Simulation summary

crystal & symmetry & system & theory & remark & result \\
\hline
Er$_2$CuAl$_3$ & R$\bar{3}$m, #166 & uniaxial strain ∥ [0001]: -1.6% & LDA & - & a-axis lattice constant 5.440 Å; c 12.47 Å; crystal density 7.464 g/cm^3; average nearest-neighbor distance 2.746 Å; distance from copper to the closest atom in its first coordination shell 2.606 Å; longest Cu bond length in the first coordination shell 2.606 Å \\
MgHgZnS$_3$ & P3m1, #156 & - & PET-MAD-S 1.6 (machine-learned potential) & without LO-TO splitting & ω$_{max}$(Γ) 312 cm^-1 \\